rhombohedral SSeW (R3m), two-dimensional (2D) nanosheet, 1 layer
functional: LDA
remark: doubtful
electron affinity χ: 3.60 eV

KAlTe2 (I4/mcm), (101) surface, 10.7 Å film
functional: PBEsol
electron affinity χ: 2.89 eV

As2Sb2Br5ClI6, sheet
functional: PBE0@PBE
remark: doubtful
electron affinity χ: 3.32 eV

rhombohedral AlO3Y (11-20) (R-3c), 10.5 Å film
functional: WC
electron affinity χ: 2.32 eV

MgO (Fm-3m), (110) surface, 4.5 Å film
functional: PBE+D3(BJ)
electron affinity χ: 3.29 eV
observed: MgO (rocksalt, Fm-3m): electron affinity = 0.85 eV (300 K)

rhombohedral InNPSc (11-20) (R3m), 5.6 Å film
functional: PBEsol
electron affinity χ: 3.88 eV

CdZn2S3 (I-4m2), (100) surface, 7.9 Å film
functional: PBEsol+D3(BJ)
electron affinity χ: 4.11 eV

GaP, slab model of the (11-20) surface, about 8 Å thick, with Sb for the outermost P
functional: PBEsol
electron affinity χ: 3.78 eV